Calculated properties

r2SCAN predicts that Cu substituting for In, with extra H, close to the interface of amorphous Al<sub>2</sub>O<sub>3</sub> with bixbyite-type In<sub>2</sub>O<sub>3</sub>(001) (3.7 Å deep in bixbyite-phase In<sub>2</sub>O<sub>3</sub>, relative to interface 1) (remark: one site in one model; shallow levels aren't counted) has a stable charge state with the Fermi level at the valence band maximum of bixbyite In<sub>2</sub>O<sub>3</sub> of 1 e and an equilibrium charge state (E<sub>F</sub> at the CBM of bixbyite-type In<sub>2</sub>O<sub>3</sub>) of 0.00 e.